Calculated properties

We ran optB88-vdW on IrNi3Si4 (space group R3) and found that its electronic DOS in a window of about ±0.2 eV centered on the Fermi energy is 0.267 states/eV per atom.

When CuAu-ordered GaAlN2 (space group P-4m2) is calculated with LDA, the average volume per atom is 10.7 A^3/atom.

When LaNdB4C4 (space group P4/m) is calculated with MACE-MPA-0 (machine-learned potential), the average volume per atom is 11.2 A^3/atom.

When ZrNi6Ge3Si3 (space group P-6m2) is calculated with PBE, the calculated E_gap is 0.00 eV.

When HfNi2Si2 (space group I4/mmm) (+2.4% biaxial strain in the (001) plane, other dimensions held) is calculated with PBE, the electronic DOS in a window of about ±0.2 eV centered on the Fermi energy is 0.516 states/eV per atom and the average in-plane normal stress (+ tensile, − compressive) is 7.869 GPa.

When AlGa2N3 (space group Imm2) is calculated with PBEsol, the relative energy E_rel (reference: Cc ordering) is 0.165 meV atom⁻¹.

When AgBiO2 (space group R-3m) (+0.5% biaxial strain parallel to (0001)) is calculated with PBE, the calculated E_gap is 0.93 eV.

When KGe2Br5 (space group I4/mcm) is calculated with r2SCAN (remark: doubtful), the effective mass of electrons is 0.37 m_0.

When 3R-MoSSe (space group R3m) is calculated with GFN1-xTB (tight binding) (remark: doubtful: it relaxed to a cell whose proportions differ from the given one's by over 8%), the average volume per atom is 18.8 A^3/atom.

We ran PBEsol on MnZn3 (space group R-3m) (remark: not the ground state) and found that its net magnetic moment μ is 0.69 μB/atom.

We ran LDA on IF3 (space group Cmc2_1) (remark: doubtful) and found that its reciprocal of the direction-averaged inverse hole effective mass is 1.276 m_0.

We ran revTPSS on β-MoGe2 (space group I4/mmm) (+1% biaxial strain parallel to (001), zero out-of-plane strain) and found that its electronic DOS in a window of about ±0.2 eV centered on the Fermi energy is 0.205 states/eV per atom and its Fermi velocity averaged over the Fermi surface is 3.926 10⁵ m/s.